{"compound": "monoclinic vanadium(III) oxide", "system": "(001) face", "method": "r2SCAN+U", "surface formation energy [J m-2]": 1.6}
{"compound": "Ag₈Ga₈TeSe₇S₈", "space_group": "P1", "system": "(1-21) face", "method": "DFT (r2SCAN)", "surface formation energy [J m-2]": 0.4}
{"compound": "Ru₃Si", "space_group": "P4/mmm", "system": "(001) face", "method": "DFT (r2SCAN)", "surface formation energy [J m-2]": 2.5}
{"compound": "Zr₂Ti₃Si₄", "space_group": "P2₁/c", "system": "(001) face", "method": "DFT (r2SCAN)", "surface formation energy [J m-2]": 2.3}
{"compound": "Ag₂GaAlTe₄", "space_group": "I-4", "system": "(101) face", "method": "DFT (r2SCAN)", "surface formation energy [J m-2]": 0.3}
{"compound": "yttrium indium oxide", "space_group": "P6₃cm", "system": "(10-10) face", "method": "DFT (r2SCAN)", "surface formation energy [J m-2]": 1.2}
{"compound": "Fe₃Ni₄", "space_group": "I4/mmm", "system": "(105) face", "method": "DFT (r2SCAN)", "surface formation energy [J m-2]": 2.4}
{"compound": "KLi3SiO4", "space_group": "I4/m", "system": "(130) surface", "method": "DFT (r2SCAN)", "surface formation energy [J m-2]": 0.8}
{"compound": "La7Cu16ScO32", "space_group": "C2", "system": "(20-1) surface", "method": "DFT (r2SCAN)", "remark": "may be polar", "surface formation energy [J m-2]": 1.2}
{"compound": "CaMg₇Cd₈Te₄Se₁₂", "space_group": "P1", "system": "(210) face", "method": "DFT (r2SCAN)", "surface formation energy [J m-2]": 0.4}
{"compound": "Ga₃O₃N", "space_group": "Imm2", "system": "(101) face", "method": "DFT (r2SCAN)", "surface formation energy [J m-2]": 1.5}
{"compound": "AgHgF₄", "space_group": "I4/mcm", "system": "(213) face", "method": "DFT (r2SCAN)", "remark": "may be polar", "surface formation energy [J m-2]": 0.5}
{"compound": "olivine-type Mg₂SiS₄", "system": "(201) face", "method": "DFT (r2SCAN)", "surface formation energy [J m-2]": 0.5}
{"compound": "ordered Sn₀.₂₅Ge₀.₇₅Te", "space_group": "R3m", "system": "(0001) face", "method": "r2SCAN+rVV10", "surface formation energy [J m-2]": 0.4}
{"compound": "Pd₂BiTe", "space_group": "P-6m2", "system": "(11-22) face", "method": "r2SCAN+rVV10", "surface formation energy [J m-2]": 0.8}
{"compound": "Ag₃Sn₄Se₈", "space_group": "C2/m", "system": "(100) face", "method": "r2SCAN+rVV10", "surface formation energy [J m-2]": 0.5}
{"compound": "ErNiIr", "space_group": "Imma", "system": "(001) face, different surface termination, without spin polarization", "method": "DFT (r2SCAN)", "surface formation energy [J m-2]": 1.9}
{"compound": "HfZr₂O", "space_group": "Pnna", "system": "(112) face", "method": "DFT (r2SCAN)", "surface formation energy [J m-2]": 2.0}
{"compound": "Zr54Os17", "space_group": "Immm", "system": "(101) surface", "method": "DFT (r2SCAN)", "surface formation energy [J m-2]": 1.9}
{"compound": "ZnMo₈O₁₀", "space_group": "I4₁md", "system": "(112) face", "method": "r2SCAN+rVV10", "surface formation energy [J m-2]": 2.1}
{"compound": "Cu2GeTeS2", "space_group": "Imm2", "system": "(011) surface", "method": "DFT (r2SCAN)", "surface formation energy [J m-2]": 0.4}
{"compound": "YPtAs", "space_group": "P6₃/mmc", "system": "(10-14) face", "method": "DFT (r2SCAN)", "surface formation energy [J m-2]": 1.1}
{"compound": "LaBi₃Te₆", "space_group": "R3m", "system": "(0001) face", "method": "DFT (r2SCAN)", "surface formation energy [J m-2]": 0.1}
{"compound": "Nb3W5", "space_group": "R-3m", "system": "(10-14) surface", "method": "DFT (r2SCAN)", "surface formation energy [J m-2]": 3.4}
{"compound": "ThCr2Si2-type YIr₂Si₂", "system": "(103) face", "method": "DFT (PBEsol)", "surface formation energy [J m-2]": 2.0}
{"compound": "Sc₂SeS₂", "space_group": "Fddd", "system": "(013) face", "method": "DFT (r2SCAN)", "surface formation energy [J m-2]": 0.5}
{"compound": "ZrMoO₄", "space_group": "I4₁/amd", "system": "(213) face", "method": "r2SCAN+rVV10", "surface formation energy [J m-2]": 1.5}
{"compound": "Zr₃S", "space_group": "Cmcm", "system": "(010) face", "method": "r2SCAN+rVV10", "surface formation energy [J m-2]": 1.6}
{"compound": "TiV2C", "space_group": "Cmcm", "system": "(041) surface", "method": "DFT (r2SCAN)", "surface formation energy [J m-2]": 2.6}
{"compound": "CaPtCu", "space_group": "Imma", "system": "(101) face", "method": "r2SCAN+rVV10", "surface formation energy [J m-2]": 1.4}
{"compound": "Ag2MgSiS4", "space_group": "I-42m", "system": "(101) surface", "method": "r2SCAN+rVV10", "surface formation energy [J m-2]": 0.6}
{"compound": "ErCu4Be", "space_group": "R3m", "system": "(21-31) surface", "method": "DFT (r2SCAN)", "surface formation energy [J m-2]": 1.7}